Computed values

With r2SCAN+rVV10, we obtain for a free-standing (111) film of 5 cation layers cut from polar orthorhombic (Pca21) HfO2 (polar axis c, with 4 × (O replaced by 2 F) on each face per 45 Å² cell) (remark: not checked against measurements) an interlayer spacing between cation layers 1 and 2 (numbered from the positively polarized surface) of 3.183 Å, an interlayer spacing between cation layers 2 and 3 (numbered from the positively polarized surface) of 2.946 Å, an interlayer spacing between cation layers 3 and 4 (numbered from the positively polarized surface) of 2.979 Å and an interlayer spacing between cation layers 4 and 5 (numbered from the positively polarized surface) of 3.342 Å.

Calculations on a free-standing (010) film of 6 cation layers cut from monoclinic (P21/c) Hf0.5Zr0.5O2 (Hf and Zr in alternate planes, with 2 × (O added as a peroxide) on each face per 27 Å² cell) with r2SCAN+rVV10 (remark: not checked against measurements) yield an out-of-plane distance between metal-ion layers 1 and 2, numbered from each free surface and averaged over the two of 2.361 Å, an out-of-plane distance between metal-ion layers 2 and 3, numbered from each free surface and averaged over the two of 2.647 Å and an out-of-plane distance between metal-ion layers 3 and 4, numbered from each free surface and averaged over the two of 2.587 Å.

Calculations on a freestanding (001)-oriented antipolar Pbca ZrO$_{2}$ thin film with a thickness of 4 cation layers (indexed with a = 10.1 Å, b = 5.3 Å, c = 5.1 Å, no adsorbates) with r2SCAN+rVV10 (remark: not checked against measurements; it may have no barrier to the lower form; only metastable) yield an out-of-plane distance between metal-ion layers 1 and 2, numbered from each free surface and averaged over the two of 2.496 Å and an out-of-plane distance between metal-ion layers 2 and 3, numbered from each free surface and averaged over the two of 2.551 Å.

With r2SCAN+rVV10, we obtain for a wurtzite AlN (0001) slab model (space group P63mc, 7 cation layers, no substrate) (2×2 supercell, 3 OH⁻ adsorbed on the positive surface and as many H⁺ on the negative surface per 33 Å² cell) (remark: not checked against measurements) an interlayer spacing between cation layers 1 and 2 (numbered from the positively polarized surface) of 2.699 Å, an interlayer spacing between cation layers 2 and 3 (numbered from the positively polarized surface) of 2.492 Å, an interlayer spacing between cation layers 3 and 4 (numbered from the positively polarized surface) of 2.497 Å, an interlayer spacing between cation layers 4 and 5 (numbered from the positively polarized surface) of 2.497 Å, an interlayer spacing between cation layers 5 and 6 (numbered from the positively polarized surface) of 2.496 Å and an interlayer spacing between cation layers 6 and 7 (numbered from the positively polarized surface) of 2.500 Å.

Calculations on a free-standing (100) film of 6 cation layers cut from rutile (P42/mnm) TiO2 (2×2 cell, with 1 × (O replaced by 2 F) on each face per 54 Å² cell) with r2SCAN+rVV10 (remark: not checked against measurements) yield a d_1,2 (cation layers numbered from the higher-E$_{vac}$ surface) of 2.379 Å, a d_2,3 (cation layers numbered from the higher-E$_{vac}$ surface) of 2.331 Å, a d_3,4 (cation layers numbered from the higher-E$_{vac}$ surface) of 2.281 Å, a d_4,5 (cation layers numbered from the higher-E$_{vac}$ surface) of 2.331 Å and a d_5,6 (cation layers numbered from the higher-E$_{vac}$ surface) of 2.384 Å.